First-principles data

compound  symmetry  system  theory  remark  result  observed
BiGaSb₂O₈  #15  temperature: 300  Boltzmann equation in the hybrid HSE06  -  mean lattice thermal conductivity at 300 K by the Boltzmann equation in HSE06 6.10 W/(m K); lattice thermal conductivity in HSE06 at 300 K in the worst direction 4.50 W/(m K); ratio of the lattice thermal conductivity in HSE06 at 300 K in the best direction to that in the worst 1.8; mean width of the phonons, as a share of their frequency, in HSE06 at 300 K 1.3 %; share of the lattice thermal conductivity that is tunnelling between modes at 300 K by the Boltzmann equation in HSE06 6.65 %  -
Zn₃WN₄  #215  temperature: 300  Boltzmann equation in the hybrid HSE06  -  mean lattice thermal conductivity at 300 K by the Boltzmann equation in HSE06 39.81 W/(m K); lattice thermal conductivity in HSE06 at 300 K in the worst direction 39.8 W/(m K); ratio of the best direction's lattice thermal conductivity to the worst's at 300 K by the Boltzmann equation in HSE06 1.00; mean width of the phonons, as a share of their frequency, at 300 K by the Boltzmann equation in HSE06 0.58 %; share of the lattice thermal conductivity that is tunnelling between modes at 300 K by the Boltzmann equation in HSE06 0.62 %  -
zircon (ZrSiO₄)  -  temperature: 300  Boltzmann equation in the hybrid HSE06  -  mean lattice thermal conductivity at 300 K by the Boltzmann equation in HSE06 20.87 W/(m K); lattice thermal conductivity in its worst direction at 300 K by the Boltzmann equation in HSE06 19.42 W/(m K); ratio of the best direction's lattice thermal conductivity to the worst's at 300 K by the Boltzmann equation in HSE06 1.22; mean width of the phonons, as a share of their frequency, at 300 K by the Boltzmann equation in HSE06 0.90 %; share of the lattice thermal conductivity that is tunnelling between modes at 300 K by the Boltzmann equation in HSE06 2.00 %  thermal conductivity 5.02 W/(m K) (zircon, ceramic, 298 K)
VOF  #62  temperature: 300  Boltzmann equation in the hybrid HSE06  without scattering by spins, k-mesh untested  mean lattice thermal conductivity at 300 K by the Boltzmann equation in HSE06 16.11 W/(m K); lattice thermal conductivity in HSE06 at 300 K in the worst direction 10.59 W/(m K); ratio of the lattice thermal conductivity in HSE06 at 300 K in the best direction to that in the worst 2.5  -
PdB₅P₇O₂₆  #3  temperature: 300  Boltzmann equation in the hybrid HSE06  -  mean lattice thermal conductivity at 300 K by the Boltzmann equation in HSE06 11.95 W/(m K); lattice thermal conductivity in its worst direction at 300 K by the Boltzmann equation in HSE06 4.40 W/(m K); ratio of the best direction's lattice thermal conductivity to the worst's at 300 K by the Boltzmann equation in HSE06 3.71; mean width of the phonons, as a share of their frequency, at 300 K by the Boltzmann equation in HSE06 1.04 %; share of the lattice thermal conductivity that is tunnelling between modes at 300 K by the Boltzmann equation in HSE06 5.87 %  -
TlCu₃Sc₂S₅  #63  temperature: 300  Boltzmann equation in the hybrid HSE06  -  mean lattice thermal conductivity at 300 K by the Boltzmann equation in HSE06 1.04 W/(m K); lattice thermal conductivity in its worst direction at 300 K by the Boltzmann equation in HSE06 0.66 W/(m K); ratio of the best direction's lattice thermal conductivity to the worst's at 300 K by the Boltzmann equation in HSE06 2.26; mean width of the phonons, as a share of their frequency, in HSE06 at 300 K 6.0 %; share of the lattice thermal conductivity that is tunnelling between modes in HSE06 at 300 K 26 %  -
Cs₃CuSn₄  #59  temperature: 300  Boltzmann equation in the hybrid HSE06  -  mean lattice thermal conductivity at 300 K by the Boltzmann equation in HSE06 0.37 W/(m K); lattice thermal conductivity in its worst direction at 300 K by the Boltzmann equation in HSE06 0.22 W/(m K); ratio of the best direction's lattice thermal conductivity to the worst's at 300 K by the Boltzmann equation in HSE06 2.77; mean width of the phonons, as a share of their frequency, at 300 K by the Boltzmann equation in HSE06 5.80 %; share of the lattice thermal conductivity that is tunnelling between modes at 300 K by the Boltzmann equation in HSE06 15.42 %  -
K₅Cu₃O₄  #2  temperature: 300  Boltzmann equation in the hybrid HSE06  -  mean lattice thermal conductivity at 300 K by the Boltzmann equation in HSE06 0.76 W/(m K); lattice thermal conductivity in its worst direction at 300 K by the Boltzmann equation in HSE06 0.55 W/(m K); ratio of the best direction's lattice thermal conductivity to the worst's at 300 K by the Boltzmann equation in HSE06 1.80; mean width of the phonons, as a share of their frequency, at 300 K by the Boltzmann equation in HSE06 6.17 %; share of the lattice thermal conductivity that is tunnelling between modes at 300 K by the Boltzmann equation in HSE06 40.66 %  -
CaGe(BO₃)₂  #148  temperature: 300  Boltzmann equation in the hybrid HSE06  -  mean lattice thermal conductivity at 300 K by the Boltzmann equation in HSE06 12.83 W/(m K); lattice thermal conductivity in its worst direction at 300 K by the Boltzmann equation in HSE06 8.33 W/(m K); ratio of the best direction's lattice thermal conductivity to the worst's at 300 K by the Boltzmann equation in HSE06 1.81; mean width of the phonons, as a share of their frequency, at 300 K by the Boltzmann equation in HSE06 1.11 %; share of the lattice thermal conductivity that is tunnelling between modes at 300 K by the Boltzmann equation in HSE06 2.19 %  -
BaLa4Si3O13  P63  temperature: 300  Boltzmann equation in the hybrid HSE06  -  mean lattice thermal conductivity at 300 K by the Boltzmann equation in HSE06 1.46 W/(m K); lattice thermal conductivity in its worst direction at 300 K by the Boltzmann equation in HSE06 1.45 W/(m K); ratio of the best direction's lattice thermal conductivity to the worst's at 300 K by the Boltzmann equation in HSE06 1.02; mean width of the phonons, as a share of their frequency, in HSE06 at 300 K 3.7 %; share of the lattice thermal conductivity that is tunnelling between modes at 300 K by the Boltzmann equation in HSE06 32.87 %  -
ZrTiRu2Rh2Al2  R3m  temperature: 300  Boltzmann equation in the hybrid HSE06  -  mean lattice thermal conductivity at 300 K by the Boltzmann equation in HSE06 23.98 W/(m K); lattice thermal conductivity in its worst direction at 300 K by the Boltzmann equation in HSE06 23.77 W/(m K); ratio of the best direction's lattice thermal conductivity to the worst's at 300 K by the Boltzmann equation in HSE06 1.01; mean width of the phonons, as a share of their frequency, at 300 K by the Boltzmann equation in HSE06 0.30 %; share of the lattice thermal conductivity that is tunnelling between modes at 300 K by the Boltzmann equation in HSE06 1.00 %  -
CsBaSb  #194  temperature: 300  Boltzmann equation in the hybrid HSE06  -  mean lattice thermal conductivity at 300 K by the Boltzmann equation in HSE06 0.67 W/(m K); lattice thermal conductivity in its worst direction at 300 K by the Boltzmann equation in HSE06 0.66 W/(m K); ratio of the best direction's lattice thermal conductivity to the worst's at 300 K by the Boltzmann equation in HSE06 1.02; mean width of the phonons, as a share of their frequency, at 300 K by the Boltzmann equation in HSE06 7.20 %; share of the lattice thermal conductivity that is tunnelling between modes at 300 K by the Boltzmann equation in HSE06 14.00 %  -
LaCu₂CmO₄  #166  temperature: 300, grain: 50  Boltzmann equation in the hybrid HSE06  without scattering by spins  mean lattice thermal conductivity at 300 K by the Boltzmann equation in HSE06 10.65 W/(m K); lattice thermal conductivity in its worst direction at 300 K by the Boltzmann equation in HSE06 9.17 W/(m K); ratio of the best direction's lattice thermal conductivity to the worst's at 300 K by the Boltzmann equation in HSE06 1.48; mean lattice thermal conductivity in HSE06 at 300 K in grains of 50 nm 4 W/(m K)  -
ZnAlON  #160  temperature: 300, grain: 20  Boltzmann equation in the hybrid HSE06  -  mean lattice thermal conductivity at 300 K by the Boltzmann equation in HSE06 51.43 W/(m K); lattice thermal conductivity in its worst direction at 300 K by the Boltzmann equation in HSE06 44.16 W/(m K); ratio of the best direction's lattice thermal conductivity to the worst's at 300 K by the Boltzmann equation in HSE06 1.25; mean width of the phonons, as a share of their frequency, at 300 K by the Boltzmann equation in HSE06 0.56 %; share of the lattice thermal conductivity that is tunnelling between modes at 300 K by the Boltzmann equation in HSE06 0.40 %; mean lattice thermal conductivity in HSE06 at 300 K in grains of 20 nm 13.3 W/(m K)  -
Hg₂Cd₂GeS₆  #9  temperature: 300  Boltzmann equation in the hybrid HSE06  -  mean lattice thermal conductivity at 300 K by the Boltzmann equation in HSE06 0.88 W/(m K); lattice thermal conductivity in its worst direction at 300 K by the Boltzmann equation in HSE06 0.68 W/(m K); ratio of the best direction's lattice thermal conductivity to the worst's at 300 K by the Boltzmann equation in HSE06 1.54; mean width of the phonons, as a share of their frequency, at 300 K by the Boltzmann equation in HSE06 4.32 %; share of the lattice thermal conductivity that is tunnelling between modes at 300 K by the Boltzmann equation in HSE06 16.69 %  -
YTa₂NbO₆  #63  temperature: 300  Boltzmann equation in the hybrid HSE06  -  mean lattice thermal conductivity at 300 K by the Boltzmann equation in HSE06 22.78 W/(m K); lattice thermal conductivity in its worst direction at 300 K by the Boltzmann equation in HSE06 9.54 W/(m K); ratio of the best direction's lattice thermal conductivity to the worst's at 300 K by the Boltzmann equation in HSE06 3.09; mean width of the phonons, as a share of their frequency, at 300 K by the Boltzmann equation in HSE06 0.44 %; share of the lattice thermal conductivity that is tunnelling between modes at 300 K by the Boltzmann equation in HSE06 0.60 %  -
Al₄CON₂  #121  temperature: 300  Boltzmann equation in the hybrid HSE06  -  mean lattice thermal conductivity at 300 K by the Boltzmann equation in HSE06 87.09 W/(m K); lattice thermal conductivity in its worst direction at 300 K by the Boltzmann equation in HSE06 87.05 W/(m K); ratio of the best direction's lattice thermal conductivity to the worst's at 300 K by the Boltzmann equation in HSE06 1.00; mean width of the phonons, as a share of their frequency, at 300 K by the Boltzmann equation in HSE06 0.33 %  -
zinc-blende InAs  F-43m  temperature: 300  Boltzmann equation in the hybrid HSE06  -  mean lattice thermal conductivity at 300 K by the Boltzmann equation in HSE06 27.98 W/(m K); lattice thermal conductivity in its worst direction at 300 K by the Boltzmann equation in HSE06 27.98 W/(m K); ratio of the best direction's lattice thermal conductivity to the worst's at 300 K by the Boltzmann equation in HSE06 1.00; mean width of the phonons, as a share of their frequency, at 300 K by the Boltzmann equation in HSE06 1.00 %; share of the lattice thermal conductivity that is tunnelling between modes at 300 K by the Boltzmann equation in HSE06 1.00 %  thermal conductivity 0.26 W/(cm K) (300 K)
Tl₂Pb₂Cu₂GeSiO₈  #4  temperature: 300  Boltzmann equation in the hybrid HSE06  relaxed again to a volume 9% larger than its try's  mean lattice thermal conductivity at 300 K by the Boltzmann equation in HSE06 0.44 W/(m K); lattice thermal conductivity in its worst direction at 300 K by the Boltzmann equation in HSE06 0.25 W/(m K); ratio of the best direction's lattice thermal conductivity to the worst's at 300 K by the Boltzmann equation in HSE06 2.58; mean width of the phonons, as a share of their frequency, in HSE06 at 300 K 6.1 %; share of the lattice thermal conductivity that is tunnelling between modes in HSE06 at 300 K 49 %  -
Co₄Cr₂O₉  #165  temperature: 300  Boltzmann equation in the hybrid HSE06  without scattering by spins  mean lattice thermal conductivity at 300 K by the Boltzmann equation in HSE06 62.30 W/(m K); lattice thermal conductivity in HSE06 at 300 K in the worst direction 61.6 W/(m K); ratio of the best direction's lattice thermal conductivity to the worst's at 300 K by the Boltzmann equation in HSE06 1.03  -
La₃Bi₂ThHO₃  #25  temperature: 300  Boltzmann equation in the hybrid HSE06  -  mean lattice thermal conductivity at 300 K by the Boltzmann equation in HSE06 4.38 W/(m K); lattice thermal conductivity in its worst direction at 300 K by the Boltzmann equation in HSE06 2.03 W/(m K); ratio of the best direction's lattice thermal conductivity to the worst's at 300 K by the Boltzmann equation in HSE06 2.81; mean width of the phonons, as a share of their frequency, at 300 K by the Boltzmann equation in HSE06 1.50 %; share of the lattice thermal conductivity that is tunnelling between modes at 300 K by the Boltzmann equation in HSE06 2.00 %  -
Li₆C₃Cl₂  #14  temperature: 300  Boltzmann equation in the hybrid HSE06  -  mean lattice thermal conductivity at 300 K by the Boltzmann equation in HSE06 2.13 W/(m K); lattice thermal conductivity in its worst direction at 300 K by the Boltzmann equation in HSE06 1.92 W/(m K); ratio of the best direction's lattice thermal conductivity to the worst's at 300 K by the Boltzmann equation in HSE06 1.21; mean width of the phonons, as a share of their frequency, at 300 K by the Boltzmann equation in HSE06 7.13 %; share of the lattice thermal conductivity that is tunnelling between modes at 300 K by the Boltzmann equation in HSE06 32.87 %  -
GaAlN2  P3m1  temperature: 300  Boltzmann equation in the hybrid HSE06  -  mean lattice thermal conductivity at 300 K by the Boltzmann equation in HSE06 187.21 W/(m K); lattice thermal conductivity in its worst direction at 300 K by the Boltzmann equation in HSE06 134.89 W/(m K); ratio of the best direction's lattice thermal conductivity to the worst's at 300 K by the Boltzmann equation in HSE06 1.58; mean width of the phonons, as a share of their frequency, at 300 K by the Boltzmann equation in HSE06 0.30 %; share of the lattice thermal conductivity that is tunnelling between modes at 300 K by the Boltzmann equation in HSE06 0.00 %  -
Ge3P5  C2/m  temperature: 300  Boltzmann equation in the hybrid HSE06  -  mean lattice thermal conductivity at 300 K by the Boltzmann equation in HSE06 21.62 W/(m K); lattice thermal conductivity in its worst direction at 300 K by the Boltzmann equation in HSE06 3.12 W/(m K); ratio of the best direction's lattice thermal conductivity to the worst's at 300 K by the Boltzmann equation in HSE06 15.53; mean width of the phonons, as a share of their frequency, at 300 K by the Boltzmann equation in HSE06 0.37 %; share of the lattice thermal conductivity that is tunnelling between modes at 300 K by the Boltzmann equation in HSE06 0.32 %  -